Calculations on the reaction HfCl4 → HfCl3* + Cl* at a full inhibitor layer of acetylacetone (enol) (bound by Hacac → C5H7O2* + H*; 2.6 per nm²) on bare TiSi2 (C54) (001) (1.57 nm² cell) with rev-vdW-DF2//r2SCAN+rVV10 (remark: not checked against measurements; other bonds change too; the inhibitors move aside, over an unknown barrier; the slab has a lower form) yield a reaction energy (from the separated reactants to the adsorbed products) of 0.22 eV.

Calculations on the CH3C(CH2)CH3_ads → CH3C(CH2)CH2_ads + H_ads step on the Ru/Si-terminated surface of CsCl-type RuSi(110) with r2SCAN+rVV10//rev-vdW-DF2 (remark: not checked against measurements) yield a reaction energy (each species adsorbed separately) of 0.13 eV.

With r2SCAN+rVV10//rev-vdW-DF2, we obtain for the reaction of adsorbed Al(N(CH3)2) with adsorbed H to form adsorbed Al and adsorbed HN(CH3)2 on the Al/Sc-terminated Al3Sc(111) surface (remark: this method puts whole depositions too far uphill) a reaction energy (each species adsorbed separately) of 0.14 eV.

Calculations on the reaction AlH2(acac)* → AlH(acac)* + H* on Al/Rh-terminated RhAl(110) (acac: acetylacetonate) with optB88-vdW//rev-vdW-DF2 (remark: this method puts whole depositions too far uphill) yield a reaction energy (each species adsorbed separately) of -0.03 eV.

With RPBE//rev-vdW-DF2, we obtain for the reaction CH3CH2OH* → CH3CHOH* + H* on W(110) (remark: not checked against measurements) a reaction energy (each species adsorbed separately) of -0.24 eV.

With RPBE//rev-vdW-DF2, we obtain for splitting of chemisorbed SiI2 into adsorbed SiI and an iodine adatom on Si-terminated TaSi2(10-12) (remark: not checked against measurements; the surface itself rearranges) a reaction energy (each species adsorbed separately) of -0.74 eV.

With r2SCAN+rVV10//rev-vdW-DF2, we obtain for CH2C(O)CHCO(ads) → CHC(O)CHCO(ads) + H(ads) on the Ru(10-11) surface (remark: not checked against measurements) a reaction energy (each species adsorbed separately) of 0.10 eV.

With optB88-vdW//rev-vdW-DF2, we obtain for the reaction Ti(N(CH3)2)N* → Ti(N(CH3)2)* + N* on N/Ti-terminated TiN(100) (remark: this method puts whole depositions too far uphill) a reaction energy (each species adsorbed separately) of 3.13 eV.

Calculations on the elementary step *HBr → *Br + *H on the Al-terminated (110) surface of Al3Ta with optB88-vdW//rev-vdW-DF2 (remark: not checked against measurements) yield a reaction energy (each species adsorbed separately) of -1.42 eV.

Calculations on the reaction Mg-O + H2O → Mg-OH + H-O of one molecule with one Mg-O bond in MgSiO3 (amorphous) (at one 1.97 Å bond picked for a low transition state and for a low product, with the attacked Mg bonded to 4 O, and the leaving O to 1 Si and 2 Mg at angles of 91° and 141° to the bond) with r2SCAN on r2SCAN+rVV10 geometries (remark: the same calculation in r2SCAN+rVV10 missed its lab check on reaction energies; a learned potential made the glass; other bonds change too; the search is unsure in glasses with a metal; the attacked bond doesn't fully break) yield a reaction energy (from the free gas and the empty glass, negative if favourable) of -0.93 eV.

Calculations on the surface reaction AlH(CH3)2(ads) + RuCl4(ads) → AlH(CH3)2Cl(ads) + RuCl3(ads) on Al-terminated RuAl(100) with rev-vdW-DF2 (remark: this method puts whole depositions too far uphill; a bond is so stretched that an adsorbate may be little more than its pieces) yield a reaction energy (each species adsorbed separately) of -0.24 eV.

With HSE06-D3(BJ)//r2SCAN+rVV10 with a ωB97M-V cluster correction, we obtain for the reaction Cl* + H* → HCl(g) (recombinative desorption) at the two atoms of one dimer (Ge-Cl and Ge-H) on otherwise H-terminated Ge(001)-2×1 with −3.0% in-plane strain (2.41 nm² cell) (remark: not checked against measurements) a reaction energy (to the separated products) of 2.13 eV, a reaction energy (to the adsorbed products, before desorption) of 1.81 eV and a desorption energy of the gaseous product of 0.32 eV.

With RPBE//rev-vdW-DF2, we obtain for the reaction CH4* → CH3* + H* on N-terminated ε-TaN(10-11) (remark: not checked against measurements) a reaction energy (each species adsorbed separately) of -0.73 eV.

With ωB97M-V//r2SCAN+rVV10, we obtain for the reaction O-H* + O-Mo(NtBu)2(NMe2)* → (O)2Mo(NtBu)2* + HNMe2 (later ligand exchange; following O-H* + Mo(NtBu)2(NMe2)2 → O-Mo(NtBu)2(NMe2)* + HNMe2; the grafted Mo is bonded to one O of the surface) on amorphous SiO2 surface bearing 4.1 OH groups per nm² (1.45 nm² cell) (remark: not checked against measurements; may be largely strain; one patch of a glass that a learned potential made) a reaction energy (to the separated products) of 0.66 eV, a reaction energy (to the adsorbed products, before desorption) of -0.11 eV and a desorption energy of the gaseous product of 0.77 eV.

Calculations on the reaction [C4H9S]* + HfI4 → I* + [C4H9S]HfI3 at a full inhibitor layer of butanethiol (bound by BuSH → C4H9S* + ½ H2; 6.1 per nm²), less one molecule per cell, on bare Cu(111) (1.48 nm² cell) with optB88-vdW//r2SCAN+rVV10 (remark: not checked against measurements; the separated products may be too high) yield a reaction energy (from the separated reactants to the separated products) of -0.01 eV.

With optB88-vdW//rev-vdW-DF2, we obtain for the reaction cyclo[C(CF3)CHC(CF3)OSiHO]* → SiHOC(CF3)(CHC(CF3)(O))* on Rh(111) (remark: not checked against measurements) a reaction energy (each species adsorbed separately) of 0.47 eV.

Calculations on the reaction [C4H9S]* + MoO2Cl2 → Cl* + [C4H9S]MoO2Cl at a full inhibitor layer of butanethiol (bound by BuSH → C4H9S* + H*; 0.8 per nm²) on bare amorphous HfO2 (1.19 nm² cell) with r2SCAN+rVV10 (remark: not checked against measurements; in the adsorbed product the ligand only bridges to the surface; one patch of a glass that a learned potential made) yield a reaction energy (from the separated reactants to the adsorbed products) of -1.88 eV.

With RPBE//r2SCAN+rVV10, we obtain for the reaction P (adatom) + As (top layer) → P (top layer) + As (adatom) (an adatom's exchange into the top layer) on AlAs(110) surface without adsorbates (1.36 nm² cell) (remark: not checked against measurements) a reaction energy of -0.13 eV and a reaction energy (to the product, at the best site found) of -0.27 eV.

With RPBE//rev-vdW-DF2, we obtain for CH2NH2* → CH2* + NH2* over the Si-terminated (011) facet of PtSi (b < a < c) (remark: not checked against measurements) a reaction energy (each species adsorbed separately) of -0.37 eV.

With r2SCAN+rVV10//rev-vdW-DF2, we obtain for the surface reaction SiIN(C(CH3)(NCH(CH3)2))(CH(CH3)2)(ads) → SiN(C(CH3)(NCH(CH3)2))(CH(CH3)2)(ads) + I(ads) on NiSi(111) with Ni/Si termination (remark: not checked against measurements; the surface itself rearranges) a reaction energy (each species adsorbed separately) of -1.05 eV.

Calculations on the reaction SiBr2Cl* → SiBr2* + Cl* on Si-terminated tetragonal MoSi2(112) with rev-vdW-DF2 (remark: not checked against measurements) yield a reaction energy (each species adsorbed separately) of -0.38 eV.

With optB88-vdW//rev-vdW-DF2, we obtain for the reaction IrO(EtCp)* → IrO* + (EtCp)* on Ir(211) (remark: this method puts whole depositions too far uphill) a reaction energy (each species adsorbed separately) of -0.98 eV.

With rev-vdW-DF2, we obtain for dissociation of adsorbed cyclo[C(CHCH)CCCHCHCH] into cyclo[C(CHC)CCCHCHCH]* and H* on Mo(321) (remark: not checked against measurements) a reaction energy (each species adsorbed separately) of -0.50 eV.

With rev-vdW-DF2//r2SCAN+rVV10, we obtain for the reaction O-H* + Si3H8 → O-SiH(SiH3)2* + H2 on amorphous Si2N2O slab bearing NH2 (1.7 nm⁻²), OH (3.4 nm⁻²) and NH (3.4 nm⁻²) (1.18 nm² cell) (remark: not checked against measurements; its edge-sharing tetrahedra may be unusually reactive; one patch of a glass that a learned potential made; the slab has a lower form) a reaction energy (from the separated reactants to the adsorbed products) of -0.95 eV and a reaction energy (from the separated reactants to the separated products) of -0.99 eV.